With PBEsol, we obtain for Cs-site Sr (Sr_{Cs}) in Cs2FCl [R-3m, No. 166] (-1.2% biaxial strain in the (0001) plane (indexed on the ordered cell), 1 in 14) an a of 4.427 Å, a c-axis lattice parameter of 22.50 Å, an average bond length at the dopant site (6 nearest neighbors) of 2.681 Å and a lattice volume change on a per-atom basis of -1.427 %. With PBEsol, we obtain for a neutral Mg-on-Y antisite (next to 12 Y) in MgY [P-6m2] (24-atom cell, Mg-rich) an energy of formation of -0.03 eV.